DFT (r2SCAN) predicts that C_i at the fcc Rh asymmetric Σ75 (3 -4 0)/(2 -11 10) GB (52.2° misorientation) (number 100 of 141 candidate sites, most stable first, ranked by a machine-learned force field, solute areal density 0.92 nm⁻²) (remark: it moved off that site as it relaxed) has a closest C-Rh approach of 1.94 Å, a C solute Bader net charge of -0.49 e and a Voronoi polyhedron volume of the C impurity of 9.7 Å3.